DFT results

A dilute Cu impurity in Ru5Rh (Cm) was studied in r2SCAN, where its solute–vacancy binding energy of copper equals 0.17 eV.